Task: estimate the DFT (PBEsol) result for orthorhombic Al$_2$B$_2$N$_3$P (Amm2, no. 38).
Answer: unit-cell parameter a 3.004 Å, b lattice parameter 5.952 Å, length of lattice vector c 8.841 Å, mass per unit volume 3.122 g/cm³ and average nearest-neighbor distance ⟨d$_{NN}$⟩ 1.771 Å

Task: estimate the PBEsol+U result for cubic NdO$_2$ (neodymium dioxide) (Fm-3m, no. 225) (at 4 gigapascals).
Answer: net magnetization 1.09 μB per atom

Task: estimate the EAM (force field) result for trigonal Al$_2$Co (P-3m1, no. 164) (remark: doubtful: it relaxed to a cell whose proportions differ from the given one's by over 8%).
Answer: volume 13.8 Å^3/atom

Q: What does DFT (r2SCAN) give for a sheet of Sb2Se2Te?
A: The electron affinity is 4.66 eV.

Q: What does DFT (PBEsol) give for tetragonal SrSc$_2$PbO$_6$ (P4/mmm, no. 123) (at 3 gigapascals)?
A: The DOS within ~0.2 eV of E$_F$ is 0.967 states/eV per atom.

Q: What does HSE06@PBE give for AlB5N6 (P-6m2) (at 2 GPa)?
A: The theoretical minimum direct band gap is 5.199 eV.

Task: estimate the DFT (PBEsol) result for monoclinic ordered Na$_{0.25}$Li$_{1.75}$O (Cm, no. 8) (remark: doubtful).
Answer: harmonic average of the effective mass of holes over crystal directions 3.006 m0

Q: What does DFT (r2SCAN) give for cubic La$_2$TiVO$_6$ (Fm-3m, no. 225)?
A: The DOS within ~0.2 eV of E$_F$ is 0.225 states/eV per atom and the electron spin polarization in an energy window around E$_F$ is 25.43 %.

Q: What does hybrid DFT (HSE06) give for tetragonal Ba$_2$SnMnO$_6$ (P4/mmm, no. 123) (remark: not the ground state)?
A: The largest single-site spin moment (m$_{max}$) is 2.720 μB.

Task: estimate the PBE+U result for orthorhombic ordered BaZr$_{0.5}$Ti$_{0.5}$O$_3$ (Amm2, no. 38) (+1.12% [010]/[100] shear strain) (remark: doubtful).
Answer: harmonic average of the effective mass of holes over crystal directions 1.211 m0

Q: What does PW91 give for orthorhombic Co$_3$NiSi$_8$ (Cmmm, no. 65)?
A: The DOS within ~0.4 eV of E$_F$ is 0.291 states/eV per atom.

Q: What does MACE-MPA-0 (machine-learned potential) give for monoclinic Ge$_2$Sb$_2$Se$_5$ (Cm, no. 8) (biaxially strained by -0.8% in the (010) plane)?
A: The elastic strain energy is -2.726 meV atom⁻¹ and the average in-plane normal stress (+ tensile, − compressive) is -0.265 GPa.